L12 PdCu3 (space group Pm-3m), palladium-site niobium, 1 in 8 by HSE06 → substitution energy E_sub 2.18 eV